First-principles data

crystal  case  theory  remark  core-level Ir 4f7/2 binding energy (from the Fermi level, calibrated to one measured line) [eV]  core-level Ir 4f7/2 binding-energy shift (relative to the substrate's own line) [eV]
clean Ir(111) surface  surface Ir atom (bonded to 9 Ir, and to F of the adsorbate; level with the adsorbate-free surface's top heavy atom; one of 2 alike) beside reacted XeF2 (split into Xe (on Ir) and 2 × F (on Ir)), coverage 0.98 per nm²  PBEsol ΔSCF on r2SCAN+rVV10 geometries  its lab check passed, but had no case like this; other products may be lower  60.92  0.11